Simulation summary

formula  space group  system  method  remark  result
α-quartz SiO2  P3221  C on Si's site, charge -1, spin 1/2, about C1 symmetry, nucleus: O with 1 C at 1.36 Å and 1 Si at 1.63 Å, 1.36 Å from the atom with the most spin, the lower in isotropic coupling's size of 2 such  hybrid DFT (HSE06)  this charge is never the stable one  isotropic ¹⁷O hyperfine coupling a -5.92 MHz; axial ¹⁷O hyperfine coupling b (A∥ = a + 2b) -18.3 MHz; quadrupole coupling eQVzz/h of ¹⁷O -9.17 MHz; field-gradient asymmetry η 0.43; net spin on the atom (in its Voronoi cell) 0.094 electrons; net s spin on the atom (in its PAW sphere) 0.001 electrons
α-alumina  No. 167  La_{Al} defect, charge +1, spin 1/2, about C1 symmetry, nucleus: O with 4 Al at 1.84 to 1.99 Å, 2.75 Å from the atom with the most spin  hybrid DFT (HSE06)  -  isotropic ¹⁷O hyperfine coupling a -3.93 MHz; axial ¹⁷O hyperfine coupling b (A∥ = a + 2b) -4.52 MHz; quadrupole coupling eQVzz/h of ¹⁷O 2.25 MHz; field-gradient asymmetry η 0.59; net spin on the atom (in its Voronoi cell) 0.024 electrons; net s spin on the atom (in its PAW sphere) 0.001 electrons
wurtzite zinc oxide  -  Vac_{Zn}-H_{i} associate, charge 0, spin 1/2, about C1 symmetry, nucleus: O with 3 Zn at 1.90 to 1.91 Å, 3.46 Å from the atom with the most spin, mean of 2 alike  hybrid DFT (HSE06)  -  isotropic ¹⁷O hyperfine coupling a -3.08 MHz; axial ¹⁷O hyperfine coupling b (A∥ = a + 2b) -3.32 MHz; quadrupole coupling eQVzz/h of ¹⁷O 2.89 MHz; field-gradient asymmetry η 0.10; net spin on the atom (in its Voronoi cell) 0.018 electrons; net s spin on the atom (in its PAW sphere) 0.001 electrons
monoclinic hafnium oxide  -  Al_{Hf}-F_{i} associate, charge -1, spin 1/2, about C1 symmetry, nucleus: O with 3 Hf at 2.06 to 2.13 Å, 2.49 Å from the atom with the most spin  r²SCAN on HSE06 geometries  this charge is never the stable one; in a test radical the isotropic part was over 25% off the all-electron value  isotropic ¹⁷O hyperfine coupling a -8.55 MHz; axial ¹⁷O hyperfine coupling b (A∥ = a + 2b) -7.39 MHz